Calculations on Ti<sub>4</sub>MoC<sub>5</sub> in R-3m, No. 166 with HSE06 hybrid DFT yield an elastic stiffness coefficient c<sub>33</sub> of 575.0 GPa, an elastic stiffness coefficient c<sub>44</sub> of 216.5 GPa and a Poisson's ratio (Voigt–Reuss–Hill average) of 0.206. Calculations on FrLiHgSe<sub>2</sub> in I-4m2, No. 119 with DFT (PBEsol) yield an elastic stiffness coefficient c<sub>33</sub> of 35.40 GPa, an elastic stiffness coefficient c<sub>44</sub> of 14.54 GPa, a Poisson's ratio (Voigt–Reuss–Hill average) of 0.252, a polycrystalline P-wave velocity of 2.560 km/s, a transverse wave speed c<sub>T</sub> in a polycrystalline solid of 1.474 km/s and a Debye temperature from elastic constants of 160.1 K.